Calculated properties

| Formula | Space group | Case | Method | Volume per atom [A^3/atom] |
|---|---|---|---|---|
| Ag3CuBr8 | R-3m | - | PET-MAD-S 1.6 (machine-learned potential) | 25.5 |
| tetragonal LaCr2Si2 | I4/mmm | ε_[110] = -1.6%, uniaxial | r2SCAN | 18.5 |